| Crystal | Symmetry | Theory | Lattice constant a [Å] | Lattice constant b [Å] | Lattice constant c [Å] |
|---|---|---|---|---|---|
| Mg2CdZn2Se5 | Imm2 | r²SCAN | 4.136 | 20.68 | 5.912 |